Calculated properties

compound & symmetry & system & functional & remark & result \\
\hline
Tl$_2$Pb$_2$Se$_3$ & P$\bar{1}$, #2 & - & HSE06 & doubtful & theoretical width of the largest electronic gap close to E$_F$ 0.840 eV; theoretical ε(lowest unoccupied) − ε(highest occupied) 0.840 eV \\
Ga$_4$PAs$_2$Sb & P$\bar{4}$2m, #111 & - & r2SCAN & - & theoretical width of the largest electronic gap close to E$_F$ 0.539 eV; theoretical ε(lowest unoccupied) − ε(highest occupied) 0.539 eV \\
Mg$_3$Nb$_6$O$_{11}$ & P$\bar{3}$m1, #164 & $\mathrm{Ge_{Mg}}$ (6-fold site), on 1 of 6 sublattice sites & HSE06 & - & theoretical width of the largest electronic gap close to E$_F$ 1.319 eV; theoretical ε(lowest unoccupied) − ε(highest occupied) 1.319 eV \\
Cd2SeTe & Pmc21 & Sb substituting for Se, 1 in 8 & HISS & - & theoretical width of the largest electronic gap close to E$_F$ 0.730 eV; net μ$_{spin}$ per cell 1 Bohr magnetons; maximum site-projected spin moment 0.302 Bohr magnetons \\